First-principles data

one-shot HSE06 on r2SCAN+rVV10 orbitals and geometries predicts that a freestanding Hf0.5Zr0.5O2 membrane with (101) faces and 6 cation layers, derived from the tetragonal P42/nmc polymorph (indexed on a 3.6 × 3.6 × 5.2 Å cell, Hf and Zr in alternate planes, with 2 H2O taken up on each face, doped with 2 N for O and 1 O vacancy per 45 Å² cell, dopants in the outermost cation layer at the face with the higher vacuum level before doping) (remark: the same calculation in r2SCAN+rVV10 missed its lab check) has a segregation energy from the film's middle (negative if favorable) of -1.308 eV per N.